Calculated properties

crystal; space group; system; theory; remark; kinematic threshold energy Eth of incident Xe ions for any lasting lattice damage [eV]; threshold electron energy for any lasting knock-on damage [keV]
BN; F-43m, no. 216; struck N lattice atom, struck atom coordinated to 4 B, 184 atoms per cell, 0 K, momentum transfer along [-0.08 -1 -0.75], 33° off the direction to a bonded atom, N lying 2.5 Å downrange at a lateral offset of 0.4 Å; r²SCAN molecular dynamics; "not checked against measurements; from the kinematics of one head-on collision with a free atom"; 89.3; 170